[HSEsol] CaCdI4 (C2/m), nanosheet, 2 layers (remark: doubtful): electron effective mass m* = 0.43 mₑ
[DFT-PBEsol] SrYCuS3 (P21/m) (remark: doubtful): electron effective mass m* = 0.57 mₑ
[hybrid DFT (HSE06)] Hg2Mg5CdTe8 (Pm): electron effective mass m* = 0.12 mₑ
[DFT (r2SCAN)] KNaHg2Br6 (R-3): electron effective mass m* = 0.56 mₑ
[rVV10] SiSbSe3 (R-3), nanosheet, 1 layer: electron effective mass m* = 0.15 mₑ
[rVV10] In2Te5(II) (C2/c), sheet, 3 layers: electron effective mass m* = 0.24 mₑ
[DFT (r2SCAN)] CuAgTlAlS4 (I-4): electron effective mass m* = 0.12 mₑ
[HSEsol] BaSr3SeTe3 (Amm2) (remark: doubtful): electron effective mass m* = 0.36 mₑ
[rVV10] MoSSe (R3m): electron effective mass m* = 0.71 mₑ
[AK13] ZnHfO3 (R3c): electron effective mass m* = 0.52 mₑ
[rVV10] HfZr2S3Se3 (R3), nanosheet, 2 layers: electron effective mass m* = 0.46 mₑ
[PBEsol+D3] BaSr3Sn2O8 (Amm2): electron effective mass m* = 0.35 mₑ
[DFT-PBEsol] RbKGeF6 (P3m1): electron effective mass m* = 0.64 mₑ
[r2SCAN+D4] Rb2CdZn2O4 (C2/m): electron effective mass m* = 0.34 mₑ
[DFT (LDA)] zinc telluride (R-3m), nanosheet, 2 layers: electron effective mass m* = 0.10 mₑ
[DFT (r2SCAN)] lutetium tantalate (C2/m): electron effective mass m* = 1.05 mₑ
[DFT (r2SCAN)] ZnCd3Ga2N2O4 (P1): electron effective mass m* = 0.12 mₑ
[r2SCAN+D3(BJ)] Ta2W2O11 (R-3m): electron effective mass m* = 0.71 mₑ
[HISS] SnGeO3 (R-3), nanosheet, 2 layers: electron effective mass m* = 0.68 mₑ
[TASK] yttrium tantalate (I41/amd): electron effective mass m* = 1.05 mₑ
[TASK] SnZnSSe (P3m1): electron effective mass m* = 0.62 mₑ
[GAM] Ga2AlN2P (Imm2): electron effective mass m* = 0.19 mₑ
[HISS] LiBa2CuP2 (P-6m2): electron effective mass m* = 0.58 mₑ
[mTASK] PuBr3-type neodymium(III) bromide (remark: doubtful: differences from other cells or methods may come from unequal k-meshes, smearings or other settings): electron effective mass m* = 4.99 mₑ
[TASK] AsPN2F4 (Cm): electron effective mass m* = 1.73 mₑ
[TASK] LaBiO2Se (P21/m): electron effective mass m* = 0.86 mₑ
[DFT (r2SCAN)] HfSSe (C2/m), sheet, 5 layers: electron effective mass m* = 0.39 mₑ
[WC] Al5PAs4 (Imm2) (remark: doubtful): electron effective mass m* = 0.32 mₑ
[DFT (r2SCAN)] Ca2ScTaO6 (Fm-3m): electron effective mass m* = 0.56 mₑ
[EV93] K2TaNbO6 (Imm2): electron effective mass m* = 0.52 mₑ
[DFT-PBEsol] KBaSb (F-43m): electron effective mass m* = 0.23 mₑ
[r2SCAN+D3(BJ)] BeZnS2 (I-42d): electron effective mass m* = 0.39 mₑ